First-principles data

r²SCAN+rVV10+SOC run on tetragonal TaNbRu5Co (space group P4/mmm), neutral niobium antisite on the tantalum site, 32-atom cell, μ_i = μ_i(pure element) finished: formation energy E_f = 0.25 eV